DFT results

1. KZnLaH6 in P3m1: PBE0@PBE calculated E_g (direct) 3.830 eV
2. WAsBr, sheet, -0.5% biaxial strain in its plane: PBEsol (remark: doubtful) density of states within about 0.2 eV of the Fermi energy 0.217 states/eV per atom